When KInSiS4 (space group I-4) is calculated with r²SCAN, the formation energy per atom is -1.0 eV atom⁻¹.

When trigonal CaAl2Si2 (space group P-3m1, no. 164) is calculated with HSE06, the formation energy per atom is -0.3 eV atom⁻¹.

When orthorhombic La3Pd4Si4 (space group Immm, no. 71) is calculated with r²SCAN, the formation energy per atom is -1.0 eV atom⁻¹.

When PbUO4 (space group Pbcm) is calculated with r²SCAN+rVV10, the formation energy per atom is -2.7 eV atom⁻¹.

When monoclinic CdS2O7 (space group C2/c, no. 15) is calculated with r²SCAN, the formation energy per atom is -1.4 eV atom⁻¹.

When rhombohedral Ce2Mn2Cu6Zn9 (space group R-3m, no. 166) is calculated with r²SCAN, the formation energy per atom is -0.2 eV atom⁻¹.

When Zn2Fe3CrO8 (space group R-3m) is calculated with r²SCAN+U, the formation energy per atom is -1.8 eV atom⁻¹.

We ran r²SCAN+U on MnSeO3·H2O (space group Ama2) and found that its formation energy per atom is -1.3 eV atom⁻¹.